Calculated properties

* amorphous HfO2 on amorphous InGa3Zn2O8, O atom (bonded to 2 Ga at 1.96 to 1.99 Å, 1 In at 2.07 Å and 1 Zn at 2.15 Å; 4.0 Å from the defect's centre; 2.6 Å into the amorphous InGa3Zn2O8 from the interface) at an O vacancy with 2 N in place of 2 O beside it (charge 0; 0.2 Å into the amorphous InGa3Zn2O8 from the interface) in a stack: HSE06 ΔSCF (remark: atoms' shifts narrowly missed their lab check; one small model of the interface; includes a wider rearrangement of the stack; atoms move off their sites) core-level O 1s binding-energy shift (relative to the mean line inside the amorphous InGa3Zn2O8 without the defect) 0.07 eV